formula  space group  functional  remark  ΔH_f [eV/atom]
Al5P2As2Sb  R3m, rhombohedral  PBEsol  -  -0.4
ZrPtAg  I4mm, tetragonal  r2SCAN  -  -0.7
HfIrSn  F-43m, cubic  LDA  -  -0.7
ScTi2N2  Immm  PBEsol  -  -1.7
Sn2CdS2Se  P3m1, trigonal  r2SCAN  -  -0.5
Al4LaY  F-43m  HSE06  -  -0.6
Rb2TeS2  Cmc21  HSE06  -  -0.9
FePd2Cu  P4/mmm, tetragonal  optPBE-vdW  -  -0.1
Ti4Zn  I4/mmm  MACE-MPA-0 (machine-learned potential)  -  -0.1
Cs2Ga2As2O  C2/m, monoclinic  r2SCAN+rVV10  -  -1.0
Zn2SeCl2  P-3m1, trigonal  PBEsol+D3  -  -0.9
TbAgTe2  P-421m, tetragonal  r2SCAN  doubtful: it includes the strain energy of another functional's geometry  -1.1